{"compound": "a single Mo adatom at a B step (with a triangular microfacet) of Ag(111)", "method": "r2SCAN+rVV10", "remark": "this method missed its lab check on barriers; the adatom is metastable, as it's lower once it enters or rearranges the surface", "Ed on the upper terrace (hop mechanism) [eV]": 0.029, "Ea for hopping along the step foot [eV]": 0.273, "Ea for step descent by hopping (initial state at the upper step edge) [eV]": 0.431, "step-edge (Ehrlich–Schwoebel) barrier for interlayer hopping, descent saddle minus terrace saddle [eV]": 0.424, "Eex for descent of the step (from the upper edge) [eV]": 0.119, "ES barrier for descent by exchange, E_saddle(step) − E_saddle(terrace) [eV]": 0.112}
{"compound": "isolated Al adatom at an Co-alloyed B-type step edge on Al(111) (Co in alternate edge sites)", "method": "r2SCAN+rVV10", "remark": "this method missed its lab check on barriers; the adatom is metastable, as it's lower once it enters or rearranges the surface; the slab's magnetism may be an artefact; the clean slab's structure differs between functionals; the added element's arrangement is assumed", "Ed on the upper terrace (hop mechanism) [eV]": 0.163, "Ea for step descent by hopping (initial state at the upper step edge) [eV]": 0.130, "step-edge (Ehrlich–Schwoebel) barrier for interlayer hopping, descent saddle minus terrace saddle [eV]": -0.033, "Eex for descent of the step (from the upper edge) [eV]": 0.130, "ES barrier for descent by exchange, E_saddle(step) − E_saddle(terrace) [eV]": -0.033}